{"compound": "amorphous indium gallium zinc oxide with an atomic ratio of In:Ga:Zn = 2:3:1", "system": "In atom (bonded to 6 O at 2.03 to 2.62 Å), defect-free, quenched sample 2", "method": "r2SCAN with semicore states", "remark": "such values missed their lab check, which had only other elements; a learned potential made the glass", "quadrupole coupling C_Q of ¹¹⁵In [MHz]": -281}
{"compound": "otherwise clean Si(001)-2×1 with one Ge atom substituted at the nearest equivalent top-layer site that is not bonded to the site", "system": "reaction PH2* → PH* + H* (decomposition of an adsorbed fragment; the group's H moves to a surface Si atom that is two bonds from its site, and its P atom bonds to a surface Ge atom that is two bonds from its site) at the two atoms of one dimer (Si-PH2 and Si-H), 2.36 nm² cell", "method": "r2SCAN+rVV10", "remark": "a bare dimer is flat rather than buckled in some state", "zero-point correction to the activation barrier [eV]": -0.11}
{"compound": "amorphous SiO2 with 4.1 OH/nm²", "system": "reaction O-H* + O-InMe2* → (O)2InMe* + CH4 (later ligand exchange; following O-H* + InMe3 → O-InMe2* + CH4; the grafted In is bonded to one O of the surface), 1.45 nm² cell", "method": "r2SCAN+rVV10", "remark": "not checked against measurements; includes a rearrangement after desorption; one patch of a glass that a learned potential made", "desorption energy of the gaseous product [eV]": -0.11}
{"compound": "the aqueous equilibrium [SiO2(OH)2]²⁻ + C3H6O3 ⇌ [SiO(C3H4O3)(OH)2]²⁻ + H2O", "system": "ligand, in any protonation state: L-lactate", "method": "DLPNO-CCSD(T)/CBS//B3LYP-D4 plus ωB97M-V/SMD solvation with no outer waters", "remark": "not checked against measurements, and ωB97M-V/SMD's mean absolute error on binding constants is 8.1 log units", "log10 of the equilibrium constant at 25 °C": 14.4}
{"compound": "In-Ga-O in the amorphous phase (In:Ga at. ratio 3:1)", "system": "O atom (bonded to 3 In; 3.35 Å from the defect) at an O vacancy holding two H (charge +2; as one H on metal and a hydroxyl; the missing O was bonded to 2 In and 2 Ga; nearest metals Ga at 2.0 Å, In at 2.2 Å, Ga at 2.2 Å, In at 2.7 Å and Ga at 3.4 Å)", "method": "HSE06 on r2SCAN geometries", "remark": "such values missed their lab check; a learned potential made the glass", "quadrupole coupling C_Q of ¹⁷O [MHz]": 3.44}
{"compound": "bare (110)-oriented tungsten surface", "system": "ordered monolayer of the phosphonic acid C4H11O3P (R-PO(OH)2 → RPO3H* + ½ H2, R = butyl), 3.54 molecules per nm², 1 per cell", "method": "optB88-vdW on rev-vdW-DF2 geometries", "remark": "this kind of calculation missed its lab check; such changes were mostly too negative; noisy by about 0.05 eV", "change in work function on coating [eV]": -2.21}
{"compound": "zinc-blende silicon carbide", "system": "C-site Al, charge +3, 2 unpaired electrons, Al relaxed off the site, like an interstitial beside a vacancy, no free-carrier scattering, 1e20 defects/cm³", "method": "PBEsol (partly with r2SCAN force constants) + T-matrix and Boltzmann transport", "remark": "the same calculation in r2SCAN missed its lab check on dopants that give free carriers; the defect's scattering is probably a little low; leaves out scattering by the defect's spin or reorientation; from a small supercell, whose images affect the defect strongly", "mean phonon-defect scattering rate (2 THz) [ns⁻¹]": 1.5, "mean phonon-defect scattering rate (3 THz) [ns⁻¹]": 13, "mean phonon-defect scattering rate (4 THz) [ns⁻¹]": 150, "mean phonon-defect scattering rate (6 THz) [ns⁻¹]": 230, "mean phonon-defect scattering rate (8 THz) [ns⁻¹]": 190, "mean phonon-defect scattering rate (12 THz) [ns⁻¹]": 200}
{"compound": "Si4O5N2 on (001) silicon", "system": "mean line of the regular Si atoms inside the amorphous Si4O5N2 in a stack", "method": "PBEsol ΔSCF on HSE06 geometries", "remark": "one small model of the interface; includes this model's interface dipole", "core-level Si 2p binding energy (from the valence band maximum of Si, calibrated to one measured line) [eV]": 103.01}
{"compound": "amorphous indium gallium zinc oxide with an atomic ratio of In:Ga:Zn = 4:2:3", "system": "O atom (bonded to 2 In, 1 Ga and 1 Zn; 3.63 Å from the defect) at interstitial H (charge +1; as a hydroxyl; nearest metals Ga at 2.4 Å, In at 2.7 Å, Ga at 2.8 Å, In at 2.8 Å and In at 2.8 Å)", "method": "LAK on r2SCAN geometries", "remark": "such values missed their lab check; a learned potential made the glass", "quadrupole coupling C_Q of ¹⁷O [MHz]": 3.52}
{"compound": "CF adsorbate on Co(0001)", "method": "rev-vdW-DF2", "remark": "this method missed its lab check", "formation energy (against CH4(g), HF(g) and H2(g)) [eV]": 1.51}
{"compound": "bixbyite indium oxide", "space_group": "No. 206", "system": "In-site Mn, charge 0, spin 2, on the In site with 6 O at a mean 2.19 Å, about C2 symmetry, nucleus: Mn with 6 O at 1.93 to 2.30 Å, part of the defect and with the most spin", "method": "PBEsol on HSE06 geometries", "remark": "not checked against measurements", "quadrupole coupling eQVzz/h of ⁵⁵Mn [MHz]": 0.54}
{"compound": "CH3 on F-terminated monoclinic HfO2(-111), 18.3 F per nm²", "system": "coverage 0.76 per nm², intact", "method": "r2SCAN+rVV10", "remark": "the surface is metastable, as it has a lower form", "net Bader charge on the adsorbate [e]": 0.07, "vacuum level shift on adsorption [eV]": -0.24, "magnitude of the adsorbate's Hirshfeld spin moment [μB]": 0.87}